DFT results

With HSE06+D3, we obtain for Mg3SbAs in C2/m a theoretical smallest direct band-gap energy Eg,dir of 2.01 eV and a ρ_calc of 3.63 g/cm^3.